Simulation summary

Task: estimate the GGA-PBE result for Na2SbNbO6 (space group Fm-3m).
Answer: bulk modulus 172 GPa

Q: What does DFT-LDA give for the (010) surface of TiNiGe2 (space group Pmn21) (11.5 Å film)?
A: The density of states within about 0.2 eV of the Fermi level is 0.587 states/eV per atom.